Simulation summary

r2SCAN gives Ni6In2C [P4/mmm] a formation energy of -0.06 eV/atom.

r2SCAN predicts that Y2Zn15Al2 [R-3m] has a formation energy of -0.28 eV/atom.

r²SCAN+rVV10 gives Rb2BeSe2 [Ibam] a formation energy of -1.23 eV/atom.

r2SCAN gives Ca12Cu6In [Im-3] a formation energy of -0.11 eV/atom.

r²SCAN+rVV10 gives KCe2AgSe4 [Cmcm] a formation energy of -1.73 eV/atom.

r2SCAN predicts that Sc3Ru3GeSi2 [P-62m] has a formation energy of -0.86 eV/atom.

r²SCAN+rVV10 gives NaLiScCl5 [C2/c] a formation energy of -2.29 eV/atom.

r²SCAN+rVV10 predicts that Cs2AgVSe4 [Fddd] has a formation energy of -1.05 eV/atom.